compound	symmetry	system	theory	volume per atom [Å³ per atom]
Pb5MgSe3Te3	P3m1	-1.5% biaxial strain in the (11-20) plane	PBEsol	28.8